Simulation summary

| Compound | Space group | Method | Birefringence value (Δn) at λ = 589 nm | Refractive index at 589 nm | Calculated optical absorption edge minus bandgap [eV] |
|---|---|---|---|---|---|
| YCuS2 | Pnma | an independent-particle absorption spectrum (r²SCAN, shifted to HSE06's gap) | 0.188 | 2.78 | 0.28 |
| Rb2CuTaS4 | Fddd | an independent-particle absorption spectrum (r²SCAN, shifted to HSE06's gap) | 0.230 | 2.21 | 0.35 |
| Na4TiS4 | Pnma, no. 62 | an independent-particle absorption spectrum (r²SCAN+rVV10, shifted to HSE06's gap) | 0.048 | 2.17 | 0.06 |
| WSi2As2P2 | R3m, no. 160 | an independent-particle absorption spectrum (r²SCAN+rVV10, shifted to HSE06's gap) | 0.341 | 3.97 | 0.13 |